Computed values

Task: estimate the r2SCAN meta-GGA result for N on O's site next to interstitial H in α-quartz SiO2 in P3221 (charge 0, C1 symmetry, local vibrational mode: the 2nd highest of 3, a bend or wag of H across its bond to N) (remark: may lie within the host's longitudinal optical band).
Answer: share of the mode's kinetic energy (on the defect's H) 0.53, share of the mode's kinetic energy (on the defect's N) 0.32, share of the mode's kinetic energy (on a Si 1.70 Å from the defect's N) 0.02, share of the mode's kinetic energy (on a Si 1.69 Å from the defect's N) 0.02 and angle of the motion from the c axis (for the defect's H) 55 degrees

Q: What does LAK on r²SCAN geometries give for a Zn atom (bonded to 4 O at 1.93 to 2.09 Å) in amorphous InGaZnO_x (In/Ga/Zn molar ratio 2/1/2) (defect-free quenched configuration #4) (remark: such values missed their lab check; a learned potential made the glass)?
A: The quadrupole coupling C_Q of ⁶⁷Zn is -27.4 MHz.

Task: estimate the HSE06 ΔSCF on r²SCAN geometries result for a Ga atom (with a share of the trapped electrons; neighbours O at 1.90, 1.93 and 2.06 Å; nearest metal Zn at 2.67 Å; 3.5 Å from the defect) at an O vacancy holding one H (charge -1; as H on metal; the missing O was bonded to 2 Ga and 1 Zn; nearest metals Ga at 1.6 Å, Zn at 2.0 Å, In at 3.0 Å, Zn at 3.2 Å and Zn at 3.4 Å) in amorphous InGaZnO_x (In/Ga/Zn molar ratio 1/1/2) (remark: not checked against measurements; a learned potential made the glass; it may ionize in a larger cell; metals trap two of the electrons, and in HSE06 such forms are almost never as stable as charge +1; includes a lasting rearrangement of the glass; without the cell's charged background, about 0.2 eV higher per unit of positive charge).
Answer: core-level Ga 2p binding-energy shift (relative to its element's mean in the defect-free film) -1.22 eV

Q: What does r²SCAN with HSE06 band edges give for interstitial Au in B-Ta2O5 in C2/c (in the growth that favours it most, with chemical potentials relative to the elements of 0 eV for Au) (remark: a lower state may be missing; an unsure finite-size correction; not checked against measurements)?
A: The formation energy with Fermi level at valence band top (charge +5) is -5.41 eV and the formation energy with Fermi level at valence band top (charge +4) is -4.16 eV.

Task: estimate the scalar-relativistic PBE0 result for the Al + Sn system (two neutral atoms in free space) (CM-frame energies, classical scattering off the repulsive wall of the lowest electronic state found) (remark: not checked against measurements; the basis may hold a barely bound electron too tightly).
Answer: momentum-transfer cross section (at 3000 eV) 0.557 Å²

Q: What does HSE06 hybrid DFT give for a N_i center in beta-Si3N4 (charge 0, spin 1/2, about Cs symmetry, nucleus: Si with 4 N at 1.68 to 1.71 Å, 1.68 Å from the atom with the most spin)?
A: The net spin on the atom (in its Voronoi cell) is 0.025 electrons, the net s spin on the atom (in its PAW sphere) is -0.002 electrons, the net p spin on the atom (in its PAW sphere) is -0.001 electrons and the net d spin on the atom (in its PAW sphere) is 0.015 electrons.

Task: estimate the rev-vdW-DF2 result for Al(N(CH3)2)F2 fragment on the aluminum/Ir-terminated IrAl(110) surface (remark: this method missed its lab check on binding energies).
Answer: harmonic free energy of adsorption at 10 Pa (200 °C) -1.16 eV, harmonic free energy of adsorption at 10 Pa (300 °C) -0.87 eV and harmonic free energy of adsorption at 10 Pa (400 °C) -0.58 eV

Task: estimate the ωB97M-V//r²SCAN+rVV10 result for the etch step *OH + *OH → *O + H2O(g) (H2O forming from OH and a neighbouring OH; once the site has reacted with 2 HCl) on bare anatase TiO2(101) (1.16 nm² cell) (remark: not checked against measurements; the initial surface may have a lower form).
Answer: activation barrier 0.97 eV